## a-InGaZnO₄ obtained at a quenching rate of 270 K ps⁻¹, O atom (bonded to 1 In, 1 Ga and 1 Zn; to 1 In, 1 Ga and 2 Zn without the defect; 3.13 Å from the defect) at interstitial H (charge -1; as a hydroxyl; nearest metals Zn at 2.5 Å, Ga at 2.6 Å, Zn at 2.6 Å, Ga at 2.8 Å and In at 2.8 Å)
LAK on r2SCAN geometries results
remark: such values missed their lab check; a learned potential made the glass; it may ionize in a larger cell; metals trap two of the electrons, and in HSE06 such forms are almost never as stable as charge +1
NQCC C_Q for ¹⁷O: 4.06 MHz